Computed values

When substitutional N on the O site in amorphous Ga-Zn-O (Ga:Zn = 1:5) (at an O site originally bonded to Ga at 1.82 Å, Zn at 1.94 Å, Zn at 2.07 Å, Zn at 2.11 Å, Fermi level at the conduction band minimum, against ½N2 and ½O2) is calculated with HISS (remark: a learned potential made the glass; not checked against measurements, and a related check on crystals missed; one site in one model; includes a lasting rearrangement of the glass), the energy of formation for charge state +1 is 6.21 eV and the energy of formation for charge state -1 is 3.40 eV. When CoO(iPr-amd) adsorbed on Co(0001) (iPr-amd: N,N'-diisopropylacetamidinate) is calculated with rev-vdW-DF2, the nearest-neighbour distance from adsorbate Co to surface Co is 2.24 angstrom, the d_min(N–Co), adsorbate N to surface Co is 2.02 angstrom, the d_min(O–Co), adsorbate O to surface Co is 1.92 angstrom, the maximum C-C bond length within the adsorbate is 1.53 angstrom, the longest C-N bond length in the adsorbate is 1.51 angstrom and the adsorbate Co–N bond length is 1.92 angstrom. When interstitial Ru in diamond cubic Si (Fd-3m) (in its lowest form at each charge) is calculated with r2SCAN (remark: the spin is unsure), the lowest eigenvalue of the elastic dipole tensor in charge state +1, with the Fermi level at the VBM (positive for lattice expansion) is 0.3 eV, the intermediate principal value of the elastic dipole tensor (positive = expansive) for charge state +1, Fermi level at the VBM is 0.3 eV and the largest principal value of the elastic dipole tensor in charge state +1 with the Fermi level at the VBM (positive for lattice expansion) is 3.5 eV. We ran r2SCAN on an O atom (bonded to 1 Ga and 2 Zn; 4.00 Å from the defect) at an O vacancy holding one H (charge -1; as H on metal; the missing O was bonded to 1 Ga and 2 Zn; nearest metals Ga at 1.7 Å, Zn at 1.9 Å, Zn at 2.1 Å, Ga at 3.2 Å and Ga at 3.6 Å) in amorphous InGaZnO4 (remark: such values missed their lab check; a learned potential made the glass; it may ionize in a larger cell; metals trap two of the electrons, and in HSE06 such forms are almost never as stable as charge +1) and found that its ¹⁷O QCC (C_Q) is 5.36 MHz and its EFG asymmetry parameter η is 0.39. When an O atom (bonded to 4 Zn; 3.30 Å from the defect) at an O vacancy holding one H (charge -1; as H on metal; the missing O was bonded to 1 In, 1 Ga and 1 Zn; nearest metals Ga at 1.8 Å, Zn at 2.1 Å, In at 2.7 Å, In at 3.0 Å and Zn at 3.0 Å) in amorphous phase of In-Ga-Zn-O with 5:1:6 cation stoichiometry is calculated with r2SCAN (remark: such values missed their lab check; a learned potential made the glass; it may ionize in a larger cell; metals trap two of the electrons, and in HSE06 such forms are almost never as stable as charge +1; includes a lasting rearrangement of the glass), the ¹⁷O QCC (C_Q) is 2.12 MHz and the EFG asymmetry parameter η is 0.87. When V_O near the a-ZrO2/a-SiO2 interface (0.3 Å into the amorphous ZrO2 from interface 1, at a site bonded to 1 Si + 1 Zr) is calculated with TASK (remark: one site in one model; shallow levels aren't counted; a lower structure may be missing), the thermodynamically stable charge state with EF at the valence band maximum of amorphous ZrO2 is 2 e and the thermodynamically stable charge state for EF at the a-ZrO2 CBM is 0.00 e. We ran r²SCAN+rVV10//rev-vdW-DF2 on AlH(N(CH3)2)2 adsorbed on Al-terminated Al3Ti(110) (remark: the same calculation in rev-vdW-DF2 missed its lab check) and found that its adsorption energy ΔE_ads (exothermic negative) is -3.07 eV and its E_f (vs. Al(s), CH4(g), NH3(g), H2(g)) is 1.16 eV. When an oxygen divacancy (VO–VO) in ferroelectric orthorhombic hafnia (charge +1, spin 1/2, on the O site with 3 Hf at a mean 2.10 Å and the O site with 4 Hf at a mean 2.18 Å, about C1 symmetry, nucleus: Hf with 5 O at 2.01 to 2.20 Å, 3.92 Å from the atom with the most spin) is calculated with PBEsol on HSE06 geometries (remark: the electron may be partly the host's own), the Voronoi spin population of the atom is 0.165 electrons.